First-principles data

rVV10 predicts that a two-dimensional crystal of Bi5SbS4Te5 (Cm, No. 8) (2 layers) has a hole conductivity effective mass (directional harmonic mean) of 1.293 m₀. hybrid DFT (HSE06) predicts that LiAgGa2S4 (I-4, No. 82) has a mean atomic volume of 20.9 Å^3/atom. DFT (r2SCAN) gives the (11-20) facet of Cd2HgS3 (P3m1, No. 156) (6.2 Å film) a nearest-neighbor distance averaged over all atoms of 2.492 Å, a vertical distance between the film's topmost and bottommost nuclei of 4.529 Å and a separation of the closest pair of atoms of 2.462 Å. DFT (LDA) predicts that a manganese-for-cobalt substitution in Ir2Co (C2/m, No. 12) (25% Mn) has a density of electronic states g(E) within roughly 0.4 eV on either side of the Fermi level of 1.286 states/eV per atom, a spin polarisation of the electronic states near the Fermi level of 6.31 %, a cell spin magnetic moment of 4.5 Bohr magnetons and a max. atomic spin moment ms of 1.556 Bohr magnetons.